Relaxed structures from a DFT study of these cases:
- an O vacancy near the interface of amorphous SiO2 on amorphous InGaZnO4
- an O vacancy with added H near the interface of amorphous SiO2 on amorphous InGaZnO4

They can include metastable forms and reference structures, such as a clean host or a free molecule. Learned potentials proposed many of the starting structures, and made any amorphous part.

A periodic cell (Ga20In20O149Si35Zn20, charge +2), relaxed in r2SCAN:
244
Lattice="11 0 0 0 11 0 0 0 26.3236" pbc="T T T"
Si 9.31 10.1 0.142
O 4.725 10.282 0.104
O 7.618 9.987 0.222
O 6.717 1.903 0.39
O 9.773 0.564 0.497
O 1.557 7.472 0.509
Zn 8.834 2.16 0.586
O 4.644 3.761 0.563
Zn 0.456 5.79 0.581
Ga 6.262 0.175 0.724
O 2.15 2.51 0.728
O 2.06 10.412 0.806
In 5.41 5.807 0.91
O 9.551 6.019 1.007
O 6.645 7.478 1.159
O 10.004 9.047 1.195
Zn 3.008 3.892 1.948
In 8.632 7.576 1.893
Ga 0.918 8.745 1.868
In 1.862 1.011 2.175
O 9.079 3.224 2.183
O 1.073 4.747 2.204
O 6.025 10.832 2.495
Zn 4.582 9.415 2.642
O 4.299 5.433 2.666
O 2.699 8.48 2.819
Ga 10.706 3.63 2.872
O 10.975 7.496 3.082
O 0.711 10.274 3.145
O 6.014 2.881 3.168
O 3.473 10.963 3.316
O 0.514 2.07 3.417
Zn 7.86 2.497 3.44
O 3.16 2.575 3.432
Zn 3.663 7.019 3.718
O 8.164 8.574 3.669
Ga 5.546 4.546 3.769
Zn 7.385 10.312 3.827
O 7.003 5.67 3.907
Zn 0.814 5.931 3.882
In 5 1.251 3.97
Ga 2.231 9.853 4.138
O 8.55 0.843 4.216
O 5.127 8.267 4.22
O 10.36 4.548 4.513
In 10.627 0.615 4.65
Zn 6.834 7.456 4.827
In 9.973 8.196 4.769
O 2.423 6.158 4.943
Ga 2.479 2.229 5.115
In 8.399 4.973 5.338
O 6.159 10.952 5.266
O 1.719 0.572 5.436
O 4.756 4.599 5.44
O 7.295 3.19 5.598
O 2.646 9.034 5.694
O 10.524 9.862 5.78
O 4.188 1.911 5.886
O 8.605 6.983 5.854
Zn 5.022 9.372 5.904
O 0.214 7.015 6.094
In 7.889 1.224 6.311
O 10.08 1.852 6.323
O 1.828 3.565 6.298
Zn 10.814 3.655 6.318
Ga 3.138 4.971 6.263
Ga 1.932 7.529 6.484
Ga 5.644 3.531 6.7
O 6.194 8.005 6.89
O 9.397 4.803 7.307
In 1.955 10.484 7.266
O 3.169 6.434 7.413
Ga 4.473 0.978 7.542
Ga 9.992 6.653 7.464
O 4.225 10.158 7.539
O 6.097 1.847 7.555
Zn 9.974 9.845 7.625
O 8.094 10.541 7.561
O 6.49 4.956 7.677
O 3.953 3.913 7.9
Ga 7.492 8.806 7.922
Zn 5.3 6.63 8.003
O 1.573 8.598 8.143
O 2.749 1.265 8.279
Zn 10.319 1.651 8.331
O 9.206 8.129 8.293
O 8.462 2.269 8.448
Ga 2.337 3.059 8.421
O 0.266 10.966 8.518
Ga 7.929 4.094 8.556
O 0.366 6.138 8.736
O 0.506 3.227 8.791
Ga 6.836 1.478 9.297
In 2.237 7.003 9.399
O 4.346 7.629 9.461
O 5.086 0.673 9.637
Zn 4.843 4.256 9.747
Ga 10.75 4.7 9.66
O 6.865 9.072 9.655
In 4.779 9.593 9.671
O 6.556 3.296 9.872
O 8.909 4.796 9.999
Zn 0.85 9.697 10.023
O 3.03 3.077 10.27
O 6.239 6.008 10.541
O 3.437 5.608 10.568
In 3.279 1.129 10.686
O 2.772 10.159 10.664
O 7.634 0.775 10.807
In 8.353 9.8 10.896
O 1.314 8.033 11.089
O 10.351 10.438 11.089
O 0.52 4.987 11.323
Ga 7.903 5.817 11.268
Ga 4.761 6.779 11.27
Zn 2.365 4.336 11.562
In 7.69 2.758 11.653
O 9.012 7.197 11.732
O 9.668 2.44 11.847
O 4.696 8.541 11.994
Ga 10.606 0.894 12.212
O 5.739 2.516 12.391
In 0.11 6.885 12.387
O 7.577 4.612 12.648
O 0.985 2.055 12.716
Zn 10.823 3.712 12.691
In 2.64 9.021 12.669
O 3.58 0.968 12.772
O 7.531 9.471 12.802
O 4.513 5.805 13.088
Si 5.023 1.438 13.385
O 2.135 6.98 13.43
O 2.414 4.316 13.522
Zn 8.46 7.887 13.508
Ga 5.711 9.136 13.486
O 5.883 0.107 13.661
O 9.799 0.053 13.7
O 10.364 5.297 13.717
O 1.248 10.167 13.7
Zn 7.833 0.153 13.823
In 5.806 4.223 13.779
O 10.341 8.346 13.806
Si 3.087 5.772 13.942
In 2.43 2.242 14.196
O 6.601 7.651 14.318
Si 10.787 9.831 14.275
O 7.837 2.068 14.391
O 4.061 9.215 14.489
O 4.596 2.467 14.583
Si 9.807 5.444 15.218
O 8.624 6.554 15.335
Si 8.828 2.501 15.508
O 6.38 5.15 15.464
O 3.428 5.756 15.524
Si 6.964 6.622 15.543
O 9.188 4.001 15.7
O 10.442 9.971 15.876
O 1.849 2.017 16.084
Si 4.053 9.686 16.06
O 0.033 5.747 16.184
O 5.402 10.562 16.266
O 9.7 1.508 16.36
O 2.757 10.564 16.435
O 7.906 10.736 16.532
Si 9.512 10.905 16.793
O 4.367 3.76 16.986
Si 3.583 5.163 17.036
O 6.613 7.32 16.951
O 4.206 8.452 17.078
Si 2.413 0.986 17.177
Si 6.488 0.187 17.256
O 6.3 1.815 17.277
O 2.09 4.979 17.643
Si 0.575 5.545 17.688
O 3.78 1.441 17.948
Si 4.945 2.56 17.888
Si 5.269 7.504 17.85
O 4.468 6.114 18.003
O 1.284 0.795 18.31
O 0.544 7.026 18.334
O 9.898 10.72 18.328
O 10.592 4.542 18.496
O 6.426 10.636 18.764
Si 10.928 0.682 19.16
O 10.105 2.069 19.289
O 5.363 3.123 19.346
O 5.806 8.126 19.251
O 2.6 8.104 19.631
Si 10.368 3.579 19.783
Si 1.147 7.4 19.775
Si 5.876 9.624 19.907
O 4.346 9.948 20.327
O 3.155 4.05 20.396
O 0.269 0.063 20.594
Si 4.734 3.861 20.637
O 1.326 6.026 20.595
O 0.177 8.427 20.556
O 0.7 3.5 20.676
O 9.14 4.121 20.705
O 5.321 5.357 20.86
Si 3.346 8.815 20.891
Si 1.806 4.575 21.093
O 6.739 9.767 21.251
Si 0.637 9.729 21.421
O 4.084 7.641 21.742
O 2.216 9.578 21.756
O 4.986 2.984 21.968
Si 5.052 6.389 22.08
Si 8.84 3.97 22.292
O 6.506 6.963 22.437
O 7.55 3.042 22.529
O 1.963 4.685 22.685
O 10.88 9.793 22.821
Si 6.781 10.367 22.78
O 6.096 0.83 22.861
O 8.925 8.04 22.87
Si 6.118 2.429 22.977
O 10.179 3.418 23.005
O 8.562 5.409 23.046
O 8.366 10.608 23.077
Si 7.877 6.885 23.244
O 4.407 5.536 23.329
Si 9.448 9.475 23.447
Si 2.953 5.038 23.896
O 6.119 9.38 23.854
O 5.763 2.892 24.496
Si 10.58 3.426 24.579
O 2.385 6.327 24.715
O 0.742 2.332 24.822
O 2.983 3.677 24.792
O 7.593 6.927 24.852
O 9.663 9.434 25.036
O 2.992 0.908 25.145
O 2.83 9.074 25.071
O 10.916 4.913 25.184
O 9.136 3.16 25.317
Si 2.249 2.357 25.43
In 8.717 5.26 25.635
In 6.2 8.456 25.645
Si 2.759 7.561 25.698
Si 3.133 10.456 25.902
Si 5.942 3.22 26.07
O 4.315 7.284 26.182
O 6.88 4.551 26.303

A periodic cell (Ga20In20O149Si35Zn20), relaxed in r2SCAN:
244
Lattice="11 0 0 0 11 0 0 0 26.3236" pbc="T T T"
O 4.807 10.295 0.004
Si 9.348 10.079 0.116
O 7.656 9.961 0.2
O 6.746 1.881 0.405
O 9.798 0.546 0.468
O 1.553 7.473 0.536
Zn 8.854 2.139 0.62
O 4.669 3.733 0.582
Zn 0.457 5.768 0.598
Ga 6.304 0.147 0.748
O 2.176 2.511 0.738
O 2.183 10.459 0.826
In 5.413 5.785 0.939
O 9.551 6.016 0.982
O 6.646 7.458 1.148
O 10.035 9.017 1.164
In 8.643 7.57 1.878
Ga 0.902 8.681 1.946
Zn 2.981 3.871 1.997
In 1.897 0.996 2.212
O 9.029 3.204 2.208
O 1.036 4.707 2.213
O 6.025 10.749 2.498
O 4.269 5.384 2.674
Zn 4.582 9.359 2.732
Ga 10.667 3.582 2.895
O 2.689 8.435 2.862
O 10.939 7.45 3.127
O 0.735 10.242 3.126
O 5.976 2.788 3.176
O 0.45 1.997 3.37
O 3.491 10.905 3.38
O 3.122 2.524 3.467
Zn 7.842 2.483 3.515
O 8.166 8.559 3.625
Ga 5.516 4.46 3.773
O 6.99 5.555 3.845
Zn 3.623 6.957 3.764
Zn 0.768 5.864 3.913
Zn 7.395 10.278 3.868
In 5.02 1.168 4.043
Ga 2.211 9.826 4.195
O 8.542 0.807 4.251
O 5.106 8.182 4.275
O 10.328 4.502 4.527
In 10.621 0.561 4.669
Zn 6.804 7.373 4.728
In 9.898 8.091 4.844
O 2.376 6.098 4.956
Ga 2.522 2.174 5.186
O 6.155 10.85 5.301
O 1.731 0.518 5.432
O 4.744 4.547 5.447
In 8.349 4.945 5.405
O 7.281 3.121 5.585
O 2.617 8.951 5.729
O 10.616 9.76 5.735
O 8.426 6.966 5.781
O 4.224 1.855 5.94
Zn 5.058 9.263 6.011
O 0.121 6.903 6.196
O 10.094 1.815 6.327
O 1.837 3.514 6.322
Zn 10.821 3.62 6.344
Ga 3.143 4.943 6.303
In 7.911 1.195 6.384
Ga 1.843 7.468 6.516
Ga 5.629 3.479 6.737
O 6.171 7.937 7.044
O 9.414 4.752 7.299
In 2.004 10.423 7.286
O 8.221 10.417 7.422
O 2.965 6.34 7.463
O 6.126 1.802 7.623
Zn 10.074 9.717 7.606
O 4.219 10.121 7.582
Ga 4.495 0.941 7.674
O 6.583 4.88 7.653
Ga 10.102 6.499 7.718
O 3.99 3.87 7.893
Ga 7.54 8.775 7.917
O 1.495 8.534 8.179
O 2.735 1.228 8.268
O 9.232 8.028 8.299
Zn 10.337 1.584 8.351
Ga 2.353 3.019 8.423
Zn 5.675 6.581 8.394
O 8.473 2.191 8.472
O 0.305 10.925 8.452
Ga 7.959 4.011 8.599
O 0.525 3.15 8.808
O 0.373 5.96 8.979
Ga 6.804 1.476 9.449
In 2.267 6.913 9.424
O 4.324 7.613 9.506
O 6.888 9.131 9.63
O 5.041 0.686 9.694
In 4.784 9.582 9.747
Zn 4.816 4.094 9.815
O 6.604 3.305 9.935
Ga 10.746 4.445 9.909
O 8.921 4.872 9.95
Zn 0.886 9.592 9.982
O 3.104 3.042 10.232
O 6.289 6.142 10.403
O 3.499 5.534 10.601
O 2.796 10.077 10.656
In 3.066 1.09 10.818
O 7.698 0.751 10.893
In 8.394 9.693 10.937
O 10.355 10.396 10.891
O 1.363 7.967 11.093
Ga 7.925 5.875 11.214
Ga 4.781 6.745 11.307
O 9.897 2.601 11.378
Zn 2.363 4.257 11.544
O 0.513 4.854 11.53
O 8.972 7.318 11.653
Ga 10.657 0.968 11.848
In 7.856 2.736 11.796
O 4.775 8.536 12.018
O 1.35 1.7 12.099
O 5.823 2.505 12.399
In 0.127 6.876 12.367
O 7.561 4.688 12.572
In 2.703 8.962 12.684
O 3.717 0.869 12.82
O 7.606 9.511 12.86
Zn 10.757 3.66 13.011
O 4.569 5.757 13.077
O 9.973 0.154 13.422
Si 5.114 1.453 13.427
O 2.193 6.914 13.398
O 2.468 4.223 13.495
Zn 8.521 7.894 13.547
Ga 5.778 9.203 13.522
O 10.399 8.448 13.646
O 10.211 5.554 13.701
O 1.396 10.171 13.728
O 5.99 0.142 13.768
Zn 7.957 0.248 13.752
In 5.891 4.185 13.832
Si 3.125 5.691 13.908
In 2.333 2.081 13.998
O 8.165 2.17 13.979
Si 10.858 9.927 14.114
O 6.619 7.694 14.315
O 4.104 9.228 14.5
O 4.638 2.495 14.578
Si 9.512 2.672 14.815
Si 9.73 5.506 15.235
O 8.607 6.681 15.449
O 6.349 5.234 15.475
O 3.423 5.724 15.499
O 9.094 4.063 15.588
Si 6.947 6.694 15.566
O 10.381 10.049 15.676
O 1.937 2.038 15.946
O 9.839 1.608 16.017
Si 4.051 9.708 16.063
O 0.013 5.76 16.17
O 5.404 10.551 16.317
O 2.756 10.592 16.43
O 7.923 10.894 16.396
Si 9.543 0.112 16.557
O 4.403 3.784 17.003
Si 3.573 5.152 17.011
O 6.544 7.395 16.96
Si 2.429 1.046 17.104
O 4.126 8.475 17.093
Si 6.539 0.228 17.216
O 6.278 1.825 17.316
O 2.076 4.932 17.612
Si 0.58 5.55 17.65
Si 5.199 7.532 17.849
O 3.755 1.484 17.945
Si 4.948 2.572 17.898
O 4.406 6.136 17.998
O 9.906 10.871 18.105
O 1.278 0.946 18.23
O 0.631 7.035 18.297
O 10.581 4.617 18.525
O 6.531 10.608 18.719
Si 10.904 0.752 19.028
O 10.082 2.124 19.28
O 5.743 8.139 19.261
O 5.353 3.128 19.373
O 2.652 8.153 19.614
Si 1.219 7.408 19.737
Si 10.338 3.627 19.777
Si 5.905 9.652 19.864
O 4.385 10.026 20.311
O 0.223 0.038 20.434
O 3.124 3.963 20.435
O 0.215 8.404 20.519
Si 4.712 3.864 20.649
O 1.431 6.051 20.576
O 0.65 3.557 20.703
O 9.111 4.146 20.724
O 5.221 5.395 20.846
Si 3.374 8.896 20.866
Si 1.803 4.581 21.101
O 6.76 9.768 21.225
Si 0.625 9.758 21.322
O 2.209 9.669 21.682
O 4.098 7.732 21.758
O 5.012 3.025 21.998
Si 5.024 6.438 22.068
Si 8.843 3.97 22.311
O 6.515 6.937 22.402
O 7.569 3.026 22.565
O 1.951 4.713 22.698
O 10.855 9.831 22.72
O 6.089 0.821 22.84
Si 6.779 10.355 22.757
O 8.927 8.04 22.857
Si 6.127 2.418 22.991
O 10.182 3.418 23.022
O 8.562 5.408 23.076
O 8.358 10.61 23.078
Si 7.869 6.892 23.239
O 4.386 5.598 23.331
Si 9.46 9.485 23.41
O 6.131 9.345 23.817
Si 2.942 5.077 23.906
O 5.773 2.854 24.516
Si 10.599 3.425 24.594
O 2.368 6.362 24.726
O 0.776 2.345 24.823
O 2.995 3.718 24.806
O 7.581 6.939 24.844
O 9.72 9.445 24.995
O 3.035 0.939 25.124
O 2.844 9.089 25.089
O 10.932 4.918 25.181
O 9.168 3.15 25.348
Si 2.282 2.378 25.442
In 8.716 5.255 25.617
In 6.184 8.461 25.645
Si 2.755 7.58 25.727
Si 3.195 10.487 25.891
Si 5.963 3.195 26.088
O 4.307 7.277 26.209
O 6.887 4.542 26.289
